Simulation summary

When the etch step (*O)2SiF2 + HF(g) + NH3(g) → (*O)SiF3 + *OH + NH3(g) (HF breaking the Si-O back bond, with NH3 as the proton's relay; once the site has reacted with 1 HF) on amorphous SiO2 with a free OH density of 1.4 nm⁻² (at the Si that starts bonded to F at 1.58, F at 1.58, O at 1.59 and O at 1.60 Å, whose 1.60 Å bond breaks, 1.45 nm² cell) is calculated with HSE06-D3(BJ)//r2SCAN+rVV10 (remark: not checked against measurements; a better way to the gas may need less; one patch of a glass that a learned potential made; one site of one small amorphous model; the surface is metastable, as it has a lower form), the E_des of the gaseous product is 0.67 eV.